Crystal	Symmetry	Theory	net magnetization [μ_B/atom]
Rb2ZrAs2	Ibam	r²SCAN	0.00
Ca2Pd2Si	Fdd2	DFT-LDA	0.00
CuRuO4	P2_1/c	r²SCAN	0.00
BiAsTe3	Pnma	r²SCAN+D4	0.00
Ba4Zr3O10	I4/mmm	r²SCAN+rVV10	0.00
calcium pyroniobate (Ca2Nb2O7)	Fd-3m	r²SCAN+rVV10	0.00
Sc2Ni3Si4	Cmce	r²SCAN	0.00
BaIr2Zn2	I4/mmm	r²SCAN	0.00